Computed values

optB88-vdW run on 1T-PtSe2 (space group P-3m1), -3% biaxial strain in the (0001) plane (remark: doubtful: it relaxed to a cell whose proportions differ from the given one's by over 8%) finished: lowest zone-centre optic mode frequency (negative when imaginary) = 168.7 cm-1
SevenNet-l3i5 (machine-learned potential) run on Co3Fe (space group Pm-3m, #221) finished: lowest zone-centre optic mode frequency (negative when imaginary) = 137.7 cm-1
DFT (LDA) run on Co2Mn (space group P-3m1, #164), at 5 GPa finished: lowest zone-centre optic mode frequency (negative when imaginary) = 137.1 cm-1
Tersoff (force field) run on GeSi5 (space group P3m1, #156), +1.5% biaxial strain in the (0001) plane finished: lowest zone-centre optic mode frequency (negative when imaginary) = 113.9 cm-1
DFT-r2SCAN run on wurtzite cadmium telluride, +1.5% uniaxial strain along [1-100] finished: lowest zone-centre optic mode frequency (negative when imaginary) = 28.52 cm-1
PET-OMat-S (machine-learned potential) run on TiNbRu2 (space group P4/mmm) finished: lowest zone-centre optic mode frequency (negative when imaginary) = 136.2 cm-1
PET-OMAD-S (machine-learned potential) run on CdHgTe2 (space group P3m1, #156), +1% uniaxial strain along [11-20] finished: lowest zone-centre optic mode frequency (negative when imaginary) = 19.19 cm-1
PET-OMAD-S (machine-learned potential) run on lonsdaleite germanium, +1.5% shear strain between [1-100] and [0001] finished: lowest zone-centre optic mode frequency (negative when imaginary) = 56.72 cm-1
GFN1-xTB (tight binding) run on AuCoNi2Si4 (space group Pm, #6) (remark: doubtful: it relaxed to a cell whose proportions differ from the given one's by over 8%) finished: lowest zone-centre optic mode frequency (negative when imaginary) = 64.59 cm-1
DFT-PBE run on antifluorite lithia, +2% biaxial strain in the (111) plane finished: lowest zone-centre optic mode frequency (negative when imaginary) = 378.9 cm-1
PW91 run on In4MgO8Zn (space group F-43m, #216) finished: lowest zone-centre optic mode frequency (negative when imaginary) = 79.57 cm-1
DFT-PBE run on Al3GaN4 (space group P-43m, #215), +2% biaxial strain in the (001) plane finished: lowest zone-centre optic mode frequency (negative when imaginary) = 238.4 cm-1, mean clamped-ion dielectric constant = 4.977
PET-OMat-S (machine-learned potential) run on magnesium silicon arsenide (MgSiAs2) (space group Pna21, #33) finished: lowest zone-centre optic mode frequency (negative when imaginary) = 58.17 cm-1
DFT-PBE run on InN2Sc (space group Pmmn, #59) finished: lowest zone-centre optic mode frequency (negative when imaginary) = 106.7 cm-1, mean clamped-ion dielectric constant = 9.441, n∞ (orientational average) = 3.073
PET-OMAD-S+D3(BJ) (machine-learned potential) run on Cd2AsI (space group P3m1), +1.5% shear strain between [0001] and [1-100] finished: lowest zone-centre optic mode frequency (negative when imaginary) = 34.72 cm-1
rVV10 run on WSe2 (space group R3m), on the lattice of WS2 finished: lowest zone-centre optic mode frequency (negative when imaginary) = 176.6 cm-1
DFT-PBEsol run on Cd2SSe (space group P3m1, #156) finished: lowest zone-centre optic mode frequency (negative when imaginary) = 37.00 cm-1
DFT-PBE run on InSn (space group Cmme), at 1 GPa finished: lowest zone-centre optic mode frequency (negative when imaginary) = 18.83 cm-1
DFT-r2SCAN run on CsK (space group Pm-3m, #221), -3% biaxial strain in the (001) plane, other dimensions held finished: lowest zone-centre optic mode frequency (negative when imaginary) = 54.72 cm-1
PET-OMAD-S (machine-learned potential) run on WRe3B8 (space group Imm2) finished: lowest zone-centre optic mode frequency (negative when imaginary) = 144.3 cm-1
PET-OMat-S (machine-learned potential) run on PtPdNiSi6 (space group Imm2) finished: lowest zone-centre optic mode frequency (negative when imaginary) = 73.52 cm-1
Stillinger-Weber (force field) run on Hg3STe2 (space group P3m1, #156), +0.75% uniaxial strain along [0001] finished: lowest zone-centre optic mode frequency (negative when imaginary) = 32.84 cm-1
PET-OMat-S (machine-learned potential) run on anti-NiAs-type niobium mononitride, +3% biaxial strain in the (0001) plane finished: lowest zone-centre optic mode frequency (negative when imaginary) = 152.3 cm-1
DFT-PBE run on MoSeTe, sheet, -0.75% uniaxial strain in its plane, at right angles to a shortest lattice vector finished: lowest zone-centre optic mode frequency (negative when imaginary) = 133.1 cm-1
MACE-MPA-0 (machine-learned potential) run on HfO6Pb2Sn (space group P4mm, #99) finished: lowest zone-centre optic mode frequency (negative when imaginary) = -61.15 cm-1
DFT-PBEsol run on AuCuLi4Sb2 (space group R3m, #160), +3% biaxial strain in the (0001) plane, other dimensions held finished: lowest zone-centre optic mode frequency (negative when imaginary) = 34.42 cm-1
DFT-PBE run on cesium magnesium tribromide (CsMgBr3) (space group P63/mmc, #194) finished: lowest zone-centre optic mode frequency (negative when imaginary) = 22.47 cm-1, mean clamped-ion dielectric constant = 2.960, n∞ (orientational average) = 1.720, birefringence (ne − no) = 0.027
PET-OMat-S (machine-learned potential) run on GeBiSbTe4, sheet finished: lowest zone-centre optic mode frequency (negative when imaginary) = 14.86 cm-1
DFT-PBEsol run on CdRbSb (space group P4/nmm, #129) finished: lowest zone-centre optic mode frequency (negative when imaginary) = 37.68 cm-1
MACE-MPA-0 (machine-learned potential) run on Sc2Hf3C4O (space group R3m) finished: lowest zone-centre optic mode frequency (negative when imaginary) = 67.61 cm-1
SevenNet-0 (machine-learned potential) run on LuAg2RuO4 (space group C2/m) finished: lowest zone-centre optic mode frequency (negative when imaginary) = 60.60 cm-1
PBE+D3(BJ) run on trigonal Te (space group P3121) finished: lowest zone-centre optic mode frequency (negative when imaginary) = 80.96 cm-1